Calculated properties

* wurtzite AlN in P63mc, Y on Al's site next to Zr on Al's site, charge 0, spin 1/2, about Cs symmetry, nucleus: Al with 4 N at 1.86 to 1.90 Å, 3.21 Å from the atom with the most spin, mean of 2 alike: PBEsol on HSE06 geometries (remark: the isotropic part lacks core polarization) ²⁷Al isotropic hyperfine coupling constant 17.6 MHz, axial part b of the aluminum-27 hyperfine interaction (A∥ = A_iso + 2b) 1.16 MHz